Computed values

When Ge6SiC (space group P3m1) (+0.75% biaxial strain in the (0001) plane) is calculated with GFN1-xTB (tight binding) (remark: without LO-TO splitting), the ω_max(Γ) is 540 1/cm.
We ran r2SCAN on Fr2H3Na (space group I4/mmm) (remark: without LO-TO splitting) and found that its ω_max(Γ) is 830 1/cm.